Calculated properties

NbWGe2Si2, (100) film, about 12 Å thick (on the ordered crystal's own axes) by PBEsol -> work function 4.29 eV
HfZr4O10 (I4/m), V substituting for Hf, 1 in 4 by r2SCAN -> net spin moment of the cell 1 μB, largest spin moment on one atom 0.948 μB
CdPbI4 (P2/m) by PBE+D3(BJ) -> theoretical smallest direct gap 2.495 eV
tungstenite (WS2) (P6_3/mmc), freestanding sheet, 1-layer by LDA -> cleavage energy 0.30 J/m²
TlY3P4 (Pm-3m), neutral Vac_Y defect, vs. pure elements, 32 atoms/cell by LDA (remark: doubtful: it includes the strain energy of another functional's geometry) -> formation energy 5.64 eV
PtHfSe4 (C2/m), freestanding sheet, 1-layer by PET-MAD-S 1.6+D3(BJ) (machine-learned potential) -> cleavage energy 0.37 J/m²
cubic diamond (C), (110) facet, film thickness: 8.8 Å, termination: H by PBEsol -> electron affinity 0.96 eV
bcc Ta(110), 13.9 Å thick film by PET-OMat-S (machine-learned potential) -> surface energy 2.22 J/m² [observed: Ta (bcc, Im-3m): mean surface energy = 2.8 J/m²]